Simulation summary

We ran transition-state theory on optB88-vdW//r2SCAN+rVV10 (no better than guessing on published processes) on the initial uptake of tetrakis(tert-butoxo)hafnium with no inhibitor on bare Cu(111) vs. amorphous Si$_{3}$N$_{4}$ with 4.3 F and 4.3 NH per nm² (partial pressure of the precursor: 10 Pa) (remark: r2SCAN+rVV10 missed its lab check on sticking probabilities; first steps on ideal surfaces, not a film's selectivity; one patch of a glass that a learned potential made; the limits are for a further step that takes 1 s or no time; the slab has a lower form; this approach missed its lab check on selectivity) and found that its lower limit of the log₁₀ uptake-rate ratio, Cu(111) to fluorinated Si$_{3}$N$_{4}$, at 250 °C is -3.0, its lower limit of the log₁₀ uptake-rate ratio, Cu(111) to fluorinated Si$_{3}$N$_{4}$, at 350 °C is -4.2, its upper limit of log10[r(Cu(111))/r(F-terminated Si$_{3}$N$_{4}$)] at 250 °C is 0.0 and its upper limit of log10[r(Cu(111))/r(F-terminated Si$_{3}$N$_{4}$)] at 350 °C is 0.2.
We ran transition-state theory on HSE06-D3(BJ)//r2SCAN+rVV10 on the reaction O-[C3H9Si]* + MoO2Cl2 → O-MoOCl2(O[C3H9Si])* at a full inhibitor layer of (dimethylamino)trimethylsilane (bound by SiMe3(NMe2) + H* → SiC3H9* + C2H7N; 2.3 per nm²), less one molecule per cell, on hydroxylated rutile SnO$_{2}$(110) with terminal and bridging OH at 4.7 and 4.7 per nm² respectively (1.29 nm² surface unit cell, gas-phase pressure of 10 Pa) (remark: not checked against measurements; a structure isn't fully relaxed; from a constrained structure, not a true saddle; sensitive to the slab's thickness; with estimated vibrations) and found that its log k (base 10, k in s⁻¹) for the surface reaction from the adsorbed state at 400 °C is -3.2.
When (cyclopentadienyl)trimethoxohafnium adsorbed on a full inhibitor layer of (dimethylamino)trimethylsilane (bound by SiMe3(NMe2) + H* → SiC3H9* + C2H7N; 2.5 per nm²), less one molecule per cell, on amorphous HfO$_{2}$ with 6.7×10¹⁴ OH/cm² (1.19 nm² supercell) is calculated with ωB97M-V//r2SCAN+rVV10 (remark: not checked against measurements; one patch of a glass that a learned potential made), the adsorption energy for molecular (undissociated) adsorption, negative if favourable is -1.77 eV.
When the reaction ZnEt2 → ZnEt* + Et* (ZnEt2 = diethylzinc) at a full inhibitor layer of butanethiol (bound by BuSH → C4H9S* + ½ H2; 5.9 per nm²) on Mo(110) (clean surface) (1.54 nm² surface unit cell, gas-phase pressure of 10 Pa) is calculated with transition-state theory on rev-vdW-DF2//r2SCAN+rVV10 (remark: not checked against measurements; from a constrained structure, not a true saddle; the inhibitors move aside, over an unknown barrier; the product can fall back, so it assumes a further step that takes 1 s; the top may be a constrained point on the way into the layer; with estimated vibrations), the log10 of net reaction events per site per second at 150 °C, disregarding competing reactions is -21.2, the log10 of net reaction events per site per second at 250 °C, disregarding competing reactions is -19.7 and the log10 of net reaction events per site per second at 350 °C, disregarding competing reactions is -18.7.
When the reaction MoOF3* + H2 → MoHOF2* + HF on AlN(0001) surface (3/4 ML NH$_{2}$ + 1/4 ML NH$_{3}$ atop Al) bearing N-MoOF$_{3}$* formed from N-H* and MoOF$_{4}$ with release of HF (1.00 nm² supercell) is calculated with HSE06-D3(BJ)//r2SCAN+rVV10 (remark: not checked against measurements; the polar slab has an unscreened field; the precursor's own reaction is doubtful; the reference surface relaxed to a lower form), the transition-state energy relative to the adsorbed state is 1.35 eV, the ΔE‡ relative to the separated reactants is 1.28 eV, the energy of the adsorbed products relative to the separated reactants is 0.89 eV, the reaction energy between isolated reactants and isolated products is 1.34 eV and the byproduct desorption energy, E$_{des}$ is 0.44 eV.
We ran transition-state theory on r2SCAN+rVV10 on the reaction O-H* + Ru(EtCp)2 → O-Ru(EtCp)* + EtCpH (Ru(EtCp)2 = bis(ethylcyclopentadienyl)ruthenium) at a full inhibitor layer of bis(dimethylamino)dimethylsilane (bound by SiMe2(NMe2)2 + H* → SiC4H12N* + C2H7N; 1.9 per nm²), less one molecule per cell, on disordered RuO2 layer on Ru(0001), with 3.8 OH per nm² (a model of ruthenium's native oxide) (1.57 nm² cell, gas at 10 Pa) (remark: not checked against measurements; its electronic state is in doubt; one patch of a glass that a learned potential made; with estimated vibrations) and found that its Arrhenius E$_{a}$ of the reaction from the adsorbed state at 250 °C is 1.38 eV, its lg(A/s⁻¹) for the forward reaction of the adsorbed reactant, T = 250 °C is 12.6 and its log k (base 10, k in s⁻¹) for the surface reaction from the adsorbed state at 250 °C is -0.7.
When the reaction SiMe2(tBu)(NMe2) → SiMe2(tBu)* + NMe2* (SiMe2(tBu)(NMe2) = (tert-butyl)(dimethylamino)dimethylsilane) on bare W(110) (1.13 nm² cell) is calculated with r2SCAN+rVV10 (remark: not checked against measurements), the energy of the adsorbed products relative to the separated reactants is -2.48 eV.
When the reaction [C6H6N]* + MoCl5 → Cl* + [C6H6N]MoCl4* at a full inhibitor layer of aniline (bound by aniline → C6H6N* + ½ H2; 3.3 per nm²) on Ru(10$\bar{1}$0) (clean surface) (0.92 nm² supercell) is calculated with rev-vdW-DF2//r2SCAN+rVV10 (remark: not checked against measurements; its electronic state is in doubt; r2SCAN+rVV10's magnetism here may be an artefact; the adsorbed precursor is ionized, so this holds only at about one per cell), the transition-state energy relative to the adsorbed state is 0.72 eV.
We ran transition-state theory on optB88-vdW//r2SCAN+rVV10 on the reaction C4H9S* + H2O → BuSH + OH* at a full inhibitor layer of butanethiol (bound by BuSH → C4H9S* + H*; 5.1 per nm²) on bare C54-phase TiSi$_{2}$(001) (1.57 nm² surface unit cell, gas-phase pressure of 10 Pa) (remark: r2SCAN+rVV10 missed its lab check on layers' densities and losses; a higher saddle may lie on the way; the slab has a lower form) and found that its Arrhenius E$_{a}$ of the reaction from the adsorbed state at 250 °C is 0.31 eV, its log k (base 10, k in s⁻¹) for the surface reaction from the adsorbed state at 250 °C is 8.2, its lg(k$_{rev}$/s⁻¹), T = 250 °C is 9.8 and its log10 of the reaction probability at 250 °C is -5.8.
When the reaction butanal → butanal* (bound by its C and its O, with one of the surface's OH pulled off it and onto the C in the product's settled form) on amorphous Al2O3 with 7.2 OH per nm² (1.11 nm² cell, gas at 10 Pa) is calculated with transition-state theory on r2SCAN+rVV10 (remark: this method missed its lab check on sticking probabilities; includes a surface proton's move; one patch of a glass that a learned potential made; the product can fall back, so it assumes a further step that takes 1 s; the slab has a lower form), the log10 of net reaction events per site per second at 150 °C, disregarding competing reactions is -5.6, the log10 of net reaction events per site per second at 250 °C, disregarding competing reactions is -6.3, the log10 of net reaction events per site per second at 350 °C, disregarding competing reactions is -7.7 and the log10 of net reaction events per site per second at 450 °C, disregarding competing reactions is -8.7.
We ran transition-state theory on optB88-vdW//r2SCAN+rVV10 on the reaction C4H11O3Si* + H2 → Si(nBu)(OH)3 + H* at a full inhibitor layer of butyltrihydroxysilane (bound by Si(nBu)(OH)3 → SiC4H11O3* + ½ H2; 5.4 per nm²) on Cu(111) (clean surface) (1.48 nm² surface unit cell, gas-phase pressure of 10 Pa) (remark: r2SCAN+rVV10 missed its lab check on layers' densities and losses; may be too slow, as its settled product isn't used; the reference surface relaxed to a lower form; the saddle may be that of another motion; the top comes before the co-reactant splits) and found that its lg(k$_{rev}$/s⁻¹), T = 250 °C is 6.1 and its log10 of the reaction probability at 250 °C is -15.4.
We ran transition-state theory on ωB97M-V//r2SCAN+rVV10 on the reaction [C6H5O]* + MoO2Cl2 → Cl* + [C6H5O]MoO2Cl at a full inhibitor layer of phenol (bound by phenol + OH* → C6H5O* + H2O; 4.1 per nm²), less one molecule per cell, on amorphous SiO2 with 4.1 OH per nm² (1.45 nm² cell, gas at 10 Pa) (remark: not checked against measurements; one patch of a glass that a learned potential made; the slab has a lower form; with estimated vibrations) and found that its log10 of net reaction events per site per second at 250 °C, disregarding competing reactions is -13.1, its log10 of net reaction events per site per second at 400 °C, disregarding competing reactions is -10.4 and its log10 of net reaction events per site per second at 550 °C, disregarding competing reactions is -8.6.
When (1,3-cyclohexadiene)(p-cymene)ruthenium adsorbed on wurtzite CoO(0001) with 5.7 bridging OH per nm² (a model of cobalt's native oxide) (1.40 nm² cell) is calculated with transition-state theory on r2SCAN+rVV10 (remark: not checked against measurements), the k$_{B}$ T² d ln k$_{des}$/dT for molecular desorption at 250 °C is 1.16 eV, the log10 of the prefactor of molecular desorption in s⁻¹ at 250 °C is 18.7, the base-10 logarithm of the rate constant for desorption of the intact molecule in s⁻¹ at 150 °C is 4.8, the base-10 logarithm of the rate constant for desorption of the intact molecule in s⁻¹ at 250 °C is 7.5, the base-10 logarithm of the rate constant for desorption of the intact molecule in s⁻¹ at 350 °C is 9.3 and the base-10 logarithm of the rate constant for desorption of the intact molecule in s⁻¹ at 450 °C is 10.6.
When the reaction O-H* + Ru(PhEt)(Et-chd) → O-Ru(Et-chd)(PhEt·H)* (Ru(PhEt)(Et-chd) = (1-ethyl-1,4-cyclohexadiene)(ethylbenzene)ruthenium) on H/O/TiN(111) with a full O layer on the next-layer N sites and an H:O ratio of 1:3, H sitting on O (0.93 nm² supercell) is calculated with optB88-vdW//r2SCAN+rVV10 (remark: not checked against measurements; the path runs on past a lower product), the energy of the adsorbed products relative to the separated reactants is -0.55 eV.
When the reaction C4H12NOSi* + H2O → C4H13NOSi + OH* at a full inhibitor layer of bis(dimethylamino)dimethylsilane (bound by SiMe2(NMe2)2 + H* → SiC4H12N* + C2H7N; 2.0 per nm²) on amorphous MoO3 with 4.1 OH per nm² (a model of molybdenum's native oxide) (1.46 nm² cell) is calculated with rev-vdW-DF2//r2SCAN+rVV10 (remark: r2SCAN+rVV10 missed its lab check on layers' densities and losses; from a constrained structure, not a true saddle; one patch of a glass that a learned potential made), the transition-state energy relative to the adsorbed state is 1.35 eV and the ΔE‡ relative to the separated reactants is 0.61 eV.
We ran rev-vdW-DF2//r2SCAN+rVV10 on HfCl4 adsorbed on a full inhibitor layer of butanethiol (bound by BuSH + OH* → C4H9S* + H2O; 5.5 per nm²) on (0001) facet of wurtzite-type ZnO bearing 5.6 bridging hydroxyl (OH) groups per square nanometer (1.44 nm² supercell) (remark: not checked against measurements; the polar slab has an unscreened field) and found that its adsorption energy for molecular (undissociated) adsorption, negative if favourable is -0.29 eV.
We ran transition-state theory on r2SCAN+rVV10 on the reaction Mo(CO)3(cht·H)* + H2 → Mo(CO)2(cht·H)(H2)* + CO on amorphous TiO2 with 4.1 OH per nm², carrying the product of O-H* + Mo(cht)(CO)3 → O-Mo(CO)3(cht·H)* (1.46 nm² cell, gas at 10 Pa) (remark: not checked against measurements; a lower path may exist; one patch of a glass that a learned potential made; the ligand could probably leave far faster unaided) and found that its Arrhenius E$_{a}$ of the reaction from the adsorbed state at 250 °C is 0.96 eV, its lg(A/s⁻¹) for the forward reaction of the adsorbed reactant, T = 250 °C is 17.2, its log k (base 10, k in s⁻¹) for the surface reaction from the adsorbed state at 250 °C is 8.0 and its log10 of the reaction probability at 250 °C is -9.3.
When MoO2Cl2 adsorbed on bare NiSi(010), in the setting Pnma, whose b is the shortest axis (1.13 nm² cell, gas at 10 Pa) is calculated with transition-state theory on rev-vdW-DF2//r2SCAN+rVV10 (remark: not checked against measurements; a structure isn't fully relaxed; includes a rearrangement of the surface; the adsorbed molecule has a nearly broken bond; the slab has a lower form), the log10 of the equilibrium site occupancy (fraction of sites) by the intact molecule at 250 °C, neglecting reactions is 0.0.
We ran transition-state theory on r2SCAN+rVV10 on the reaction Si-H* + Hf(NEtMe)4 → Si-Hf(NEtMe)3* + HNEtMe (Hf(NEtMe)4 = tetrakis(ethylmethylamido)hafnium) on hydrogen-passivated Si$_{0.5}$Ge$_{0.5}$(100)-(2×1) surface with a single H on every dimer atom (1.22 nm² surface unit cell, gas-phase pressure of 10 Pa) (remark: this method missed its lab check on sticking probabilities; crowded by its periodic images; one random arrangement of the alloy; with estimated vibrations) and found that its lg(A/s⁻¹) for the forward reaction of the adsorbed reactant, T = 250 °C is 12.2 and its log k (base 10, k in s⁻¹) for the surface reaction from the adsorbed state at 250 °C is 6.6.
When the reaction O-H* + RuO4 → O-RuO3(OH)* on GaN(0001) with 75% of the surface Ga atoms bearing OH and 25% bearing H$_{2}$O (1.05 nm² surface unit cell, gas-phase pressure of 10 Pa) is calculated with transition-state theory on optB88-vdW//r2SCAN+rVV10 (remark: r2SCAN+rVV10 missed its lab check on sticking probabilities; a higher saddle may lie on the way; a lower path may exist; other bonds change too; the polar slab has an unscreened field; the product can fall back, so it assumes a further step that takes 1 s; the slab has a lower form), the log10 of net reaction events per site per second at 150 °C, disregarding competing reactions is -17.4, the log10 of net reaction events per site per second at 250 °C, disregarding competing reactions is -16.6, the log10 of net reaction events per site per second at 350 °C, disregarding competing reactions is -16.0 and the log10 of net reaction events per site per second at 450 °C, disregarding competing reactions is -15.6.
When MoCl5 adsorbed on a full inhibitor layer of ethanol (bound by EtOH + OH* → C2H5O* + H2O; 3.4 per nm²), less one molecule per cell, on amorphous WO$_{3}$ with 4.1 × 10¹⁴ OH/cm² (model of W native oxide) (1.46 nm² surface unit cell, gas-phase pressure of 10 Pa) is calculated with transition-state theory on HSE06-D3(BJ)//r2SCAN+rVV10 (remark: not checked against measurements; one patch of a glass that a learned potential made; with estimated vibrations), the log10 of the equilibrium site occupancy (fraction of sites) by the intact molecule at 400 °C, neglecting reactions is -5.6.
We ran rev-vdW-DF2//r2SCAN+rVV10 on the reaction Ru(acac)3 → Ru(acac)2* + acac* (Ru(acac)3 = tris(acetylacetonato)ruthenium) on bare Co(0001) (1.47 nm² cell) (remark: r2SCAN+rVV10 missed its lab check on barriers; from a constrained structure, not a true saddle) and found that its ΔE‡ relative to the separated reactants is -1.87 eV.
We ran transition-state theory on HSE06-D3(BJ)//r2SCAN+rVV10 on the reaction N-H* + HfCl4 → N-HfCl3* + HCl at a full inhibitor layer of pinacolborane (bound by HBpin + H* → BC6H12O2* + H2; 1.7 per nm²) on amorphous Si$_{3}$N$_{4}$ with 4.3 NH$_{2}$ and 4.3 NH per 100 Å² of surface (1.16 nm² surface unit cell, gas-phase pressure of 10 Pa) (remark: not checked against measurements; an unconfirmed saddle; its edge-sharing tetrahedra may be unusually reactive; one patch of a glass that a learned potential made; the separated products may be too high; the slab has a lower form; with estimated vibrations) and found that its log10 of net reaction events per site per second at 150 °C, disregarding competing reactions is -2.2, its log10 of net reaction events per site per second at 250 °C, disregarding competing reactions is 0.9 and its log10 of net reaction events per site per second at 350 °C, disregarding competing reactions is 2.9.
When the initial uptake of dicarbonyl(cyclopentadienyl)cobalt with no inhibitor on bare Cu(111) as against amorphous HfO$_{2}$ with 6.7 × 10¹⁴ OH/cm² (partial pressure of the precursor: 10 Pa) is calculated with transition-state theory on optB88-vdW//r2SCAN+rVV10 (no better than guessing on published processes) (remark: r2SCAN+rVV10 missed its lab check on sticking probabilities; first steps on ideal surfaces, not a film's selectivity; one patch of a glass that a learned potential made; the limits are for a further step that takes 1 s or no time; this approach missed its lab check on selectivity; uptake on Cu(111) may be too high; uptake on HfO2 is rough), the lower limit of log10 of the uptake-rate ratio Cu(111)/HfO$_{2}$ at 150 °C is 7.3, the lower limit of log10 of the uptake-rate ratio Cu(111)/HfO$_{2}$ at 250 °C is 3.5, the lower limit of log10 of the uptake-rate ratio Cu(111)/HfO$_{2}$ at 350 °C is 2.5, the upper bound on log10 of the uptake-rate ratio, Cu(111) to HfO$_{2}$, at 150 °C is 12.3, the upper bound on log10 of the uptake-rate ratio, Cu(111) to HfO$_{2}$, at 250 °C is 10.8 and the upper bound on log10 of the uptake-rate ratio, Cu(111) to HfO$_{2}$, at 350 °C is 9.6.
When butanethiol adsorbed on bare cubic TaN(100), distorted (1.54 nm² supercell) is calculated with rev-vdW-DF2//r2SCAN+rVV10 (remark: not checked against measurements; a structure isn't fully relaxed; its electronic state is in doubt; the ideal slab's distortion is peculiar to this cell), the adsorption energy for molecular (undissociated) adsorption, negative if favourable is -1.22 eV.
When the reaction aniline → NHPh* + H* (by N-H scission) on bare CoSi2(111), ending in a Si-Co-Si trilayer (1.10 nm² cell) is calculated with optB88-vdW//r2SCAN+rVV10 (remark: not checked against measurements), the reaction energy to the adsorbed products relative to the separated reactants (annealed surface) is -1.45 eV.
When the reaction RuO4 → Ru* + O* + O* + O* + O* (in which further bonds part too) on bare Ta(110) (1.23 nm² cell, gas at 10 Pa) is calculated with transition-state theory on rev-vdW-DF2//r2SCAN+rVV10 (remark: this method missed its lab check on sticking probabilities; a higher saddle may lie on the way; a lower, reacted state exists; a structure isn't fully relaxed; other bonds change too), the log10 of net reaction events per site per second at 150 °C, disregarding competing reactions is 4.3, the log10 of net reaction events per site per second at 250 °C, disregarding competing reactions is 4.3, the log10 of net reaction events per site per second at 350 °C, disregarding competing reactions is 4.2 and the log10 of net reaction events per site per second at 450 °C, disregarding competing reactions is 4.2.